| crystal | case | theory | remark | result |
|---|---|---|---|---|
| InGaZnO4 in the amorphous state | Ga atom (bonded to 4 O; 3.05 Å from the defect) at an O vacancy (charge 0; the missing O was bonded to 1 In, 1 Ga and 1 Zn; nearest metals Zn at 1.7 Å, Ga at 1.7 Å, In at 2.5 Å, Ga at 2.6 Å and In at 2.9 Å) | LAK on r²SCAN geometries | such values missed their lab check; a learned potential made the glass; includes a lasting rearrangement of the glass | C_Q (e²qQ/h) of ⁷¹Ga 24.0 MHz |
| Ga2O3 in the amorphous state | Ga atom (bonded to 4 O; 2.62 Å from the defect) at interstitial H (charge -1; as a hydroxyl; nearest metals Ga at 2.4 Å, Ga at 2.5 Å, Ga at 2.5 Å, Ga at 2.6 Å and Ga at 2.9 Å) | r2SCAN | such values missed their lab check; a learned potential made the glass; metals trap two of the electrons, and in HSE06 such forms are almost never as stable as charge +1 | C_Q (e²qQ/h) of ⁷¹Ga 21.4 MHz; quadrupolar asymmetry parameter ηQ 0.76 |